Calculated properties

## rock-salt TiN in Fm-3m
DFT (r2SCAN) results
shear modulus of elasticity: 203 GPa
Young's modulus E: 495 GPa
observed: shear modulus 192 GPa (cubic), Young's modulus 440 GPa

## monoclinic Cs2RbSrSiS4Br in P21/c, no. 14
DFT (r2SCAN) results
shear modulus of elasticity: 9 GPa
Young's modulus E: 23 GPa

## CoTiNb2O8 in C2
r²SCAN+U results
shear modulus of elasticity: 82 GPa
Young's modulus E: 212 GPa

## rhombohedral Sc2AsS in R-3m, no. 166
DFT (r2SCAN) results
shear modulus of elasticity: 66 GPa
Young's modulus E: 160 GPa